According to DFT (r2SCAN), the (100) surface of C15 ZrFe2 (half a plane of Zr termination above 2 Fe) has a magnetic moment within the atomic spheres of the uppermost Zr atoms of 0.80 μ_B and a magnetic moment within the atomic spheres of the uppermost Fe atoms of 2.81 μ_B. According to r2SCAN+rVV10, the (11-2) surface of monoclinic barium strontium calcium telluride Ba3SrCa2Te6 (C2/m) (Ba3SrCa2Te6 termination above Ba3SrCa2Te6) has a directionally averaged tensile surface stress of 0.6 N/m. At the PBE0 level, Y replacing Ca next to Y replacing Ca in fluorite CaF2 (remark: the host may rearrange around Y_Ca–Y_Ca(-2); the host may rearrange around Y_Ca(-1)) shows a pairing energy (> 0 is attractive) for (Y(Ca)–Y(Ca)) (q = -2) formed from Y(Ca) (q = -1) + Y(Ca) (q = -1) of 0.44 eV. According to hybrid DFT (HSE06), Sc replacing Mg next to B replacing Mg in magnesium oxide MgO (remark: B_Mg–Sc_Mg(-2) has rearranged away from the named sites) has a total magnetization for charge state q = -2 of 0 μ_B. At the DD-RSH-CAM level, a Se-on-Zn antisite in tetragonal cadmium zinc selenide CdZnSe2 (P-4m2) (remark: further charges may be stable) shows a (+/2+) defect level above the top of the valence band of 0.32 eV, a (+/2+) defect level below the bottom of the conduction band of 2.06 eV, a (0/+) defect level above the top of the valence band of 0.71 eV, a (0/+) defect level below the bottom of the conduction band of 1.68 eV, a (2-/0) defect level above the top of the valence band of 1.92 eV and a (2-/0) defect level below the bottom of the conduction band of 0.46 eV. According to DFT (r2SCAN), the (0001) surface of hexagonal tantalum sulfide Ta5S8 (P6_3/mmc) (half a plane of Ta termination above 4 S) has a workfunction of 4.30 eV. According to DFT (r2SCAN), orthorhombic perovskite CaVO3 has a saturation magnetization of 0.22 T and a P(E_F) of 100 %. At the DFT (r2SCAN) level, a random substitutional alloy of Ti0.619Sn0.381O2 (P4_2/mnm) shows an avg. NN spacing (Sn–O) of 2.05 Å and an avg. NN spacing (Ti–O) of 1.98 Å. According to DFT (r2SCAN), the (100) surface of tetragonal platinum silicide Pt12Si5 (I4/m) (Pt termination above Si) has a workfunction of 5.26 eV. At the r2SCAN with HSE06 band edges level, Se replacing As in icosahedral boron arsenide (B6As) (remark: further charges may be stable) shows a zero-phonon transition energy for hole capture by the q = 0 defect of 2.31 eV, a Franck-Condon shift d_FC for capture of a hole by a center of charge 0 of 0.34 eV, a mean phonon energy ħω for hole capture at q = 0 of 39 meV, a Huang–Rhys factor (lower bound) for hole capture in the 0 charge state of 8.6, a classical hole capture barrier (q = 0) of 2.88 eV and a free-to-bound emission peak (radiative hole capture, initial q = 0) of 1.97 eV. According to r2SCAN with HSE06 band edges, a missing Zn atom in orthorhombic magnesium zinc sulfide MgZn2S3 (Imm2) (in the growth that favours it most) (remark: further charges may be stable) has a defect formation energy with E_F halfway between the VBM and CBM of 1.62 eV. At the hybrid DFT (HSE06) level, Hf replacing Si next to Al replacing Si in α-quartz SiO2 (P3_221) (remark: the host may rearrange around Al_Si–Hf_Si(+1)) shows a pairing energy (> 0 is attractive) for E_F at the VBM of 0.03 eV.